r2SCAN+rVV10 gives ordered Cs0.5K0.5FeS2 (#5) an effective mass of electrons at an angle of 2° to the crystallographic c axis of 2.1 m_e, a m_n* at 2° to the bc-plane normal of 9.2 m_e and an effective electron mass in the b direction of 22 m_e.
r2SCAN gives Cu2CdGeTeS3 (#8) a B_0 of 68 GPa.
r2SCAN gives PdSnSe (#198) a L* (CIELAB colour) of 76, an a* coordinate in CIELAB color space of 1, a CIELAB b* of 1 and a CIELAB chroma C* of 2.
r2SCAN predicts that ZrCu3 (#59) has a L* (CIELAB colour) of 76, an a* coordinate in CIELAB color space of 3, a CIELAB b* of -2 and a CIELAB chroma C* of 3.
r2SCAN+rVV10 predicts that BaPdAuSb2 (#11) has an imaginary part of the interband dielectric function at 3 eV of 10 and an imaginary part of the interband dielectric function at 5 eV of 7.6.
r2SCAN+rVV10 gives CdSnSbAs (#24) an enthalpy of formation of -0.10 eV per atom.
r2SCAN+rVV10 shifted to the HSE06 gap predicts that BaAgBiTe3 (#11) has a refractive index for 589 nm light polarised at an angle of 25° to the a-axis of 4.06, a n (λ = 589 nm, E at 39° to c) of 4.30 and a n (E ∥ b, λ = 589 nm) of 4.61.
r2SCAN gives PdPt5As (P4/mmm) an electric field gradient (EFG) V_zz at arsenic nuclei of 0.78 ×10²¹ V/m², an EFG asymmetry (As) of 0.00, an abs(C_Q) for As of 5.87 MHz and a highest nuclear quadrupole resonance frequency of arsenic of 2.94 MHz.